First-principles data

[r2SCAN meta-GGA] YZrNi2Si2 (Pmn21): magnetic moment = 0.00 μB per atom
[r2SCAN meta-GGA] Ni3AuS4 (R-3m): V/N = 15.9 Å3/atom
[r2SCAN meta-GGA] ZnMo2O5 (P21/c): magnetic moment = 0.00 μB per atom
[r2SCAN+U+rVV10] Bi2CoSnO6 (P21/c): V/N = 12.7 Å3/atom
[derived from r2SCAN and from the RPA on formation and cohesion (on r2SCAN's orbitals)] SrHfF6 (Fm-3m): RPA correction to the DFT formation energy = 0.10 eV per atom
[r2SCAN+U] MnVO4 (Cm): formation enthalpy = -2.17 eV per atom
[r2SCAN meta-GGA] Fe4CoBe2Si (I4/mcm): formation enthalpy = -0.16 eV per atom
[HSE06 hybrid DFT] Ag3CuF6 (P21/c): formation enthalpy = -1.32 eV per atom
[PBEsol+DMFT at 600 K with a fixed double counting] Zr3VO (Pm-3m): magnetic-ion PDOS normalized to the total DOS at the poorer DMFT gap edge (0 when the gap is absent or determined by a wide band) = 0.00 %
[r2SCAN+rVV10] SrCoMoN3 (P21/c): calculated bandgap energy = 0.35 eV
[DFT (PBEsol)] antiperovskite Co3SnC (Pm-3m): shear modulus μ = 81 GPa, Young's modulus of elasticity = 219 GPa
[r2SCAN+rVV10] Y2NiSnSe6 (Pnma): largest site-resolved magnetic moment = 0.60 μB, saturation magnetization = 0.00 T, modulus of the electron spin polarization P(E_F) = 0.00 %, magnetic energy difference ΔE = E_other − E_FM (lowest-energy other order) = -10 meV per magnetic atom
[r2SCAN+rVV10] KNiCoTe2 (I-4m2): calculated bandgap energy = 0.00 eV
[r2SCAN meta-GGA] YPtSn(210) surface (Pnma): work function = 3.66 eV
[r2SCAN+U] CoZrRuO6 (P-31c): formation enthalpy = -1.90 eV per atom
[r2SCAN+U] AlTi2O4 (Fd-3m): crystallographic density D_x = 4.20 g/cm3, energy relative to competing phases = 12 meV atom⁻¹
[a learned potential, on a structure that the potential relaxed and DFT didn't] VNi2As (P63/mmc): mean atomic volume of the structure optimised with a machine-learned potential and not with DFT = 12.50 Å3/atom, MLIP formation energy (MLIP-relaxed structure, no DFT relaxation) = -0.240 eV per atom, ML-potential decomposition energy (negative if stable, structure relaxed by the potential and not by DFT) = 166 meV atom⁻¹
[r2SCAN+rVV10] Pb3ZrO5 (P-1): formation enthalpy = -2.04 eV per atom
[r2SCAN meta-GGA] Pd2CoSi(100) surface (Pnma): work function = 4.82 eV
[HSE06 hybrid DFT] ZrTcO4 (I41md): average altermagnetic spin splitting (HSE06) = 0.137 eV
[r2SCAN meta-GGA] Zr2GeN4 (P42/nmc): V/N = 12.5 Å3/atom
[r2SCAN meta-GGA] BaCuGaP2 (P21/c): crystallographic density D_x = 5.40 g/cm3, energy relative to competing phases = 2 meV atom⁻¹, cohesive energy = 3.86 eV per atom
[r2SCAN meta-GGA] Cu2Ta4O11 (C2/c): crystallographic density D_x = 8.18 g/cm3, energy relative to competing phases = 34 meV atom⁻¹, cohesive energy = 6.77 eV per atom
[r2SCAN meta-GGA] Na6Ag6ClF23 (Cm): crystallographic density D_x = 4.26 g/cm3, energy relative to competing phases = 17 meV atom⁻¹, cohesive energy = 3.08 eV per atom